ωB97X-D3(BJ) gives gaseous TaHF2⁻ (doublet, anion of: difluorohydridotantalum) a Ta-H distance of 1.799 Å, a Ta-F distance (center to ligand) of 1.907 Å, a F-Ta-F angle of 147 degrees, a smallest F-Ta-H angle of 106 degrees and a largest F-Ta-H angle of 107 degrees.

ωB97X-D3(BJ) gives the metathesis reaction TaBr₅ + SiH₂Cl₂ → TaHBr₄ + SiHBrCl₂ in the gas phase a Ta-H distance (new bond in the first product) of 1.72 Å, a Ta-H Mayer bond order (new bond in the first product) of 0.95, a Hirshfeld charge on the Ta in the first product of 0.47 e, a Si-Br distance (new bond in the second product) of 2.19 Å, a Si-Br Mayer bond order (new bond in the second product) of 1.21 and a Hirshfeld charge on the Si in the second product of 0.33 e.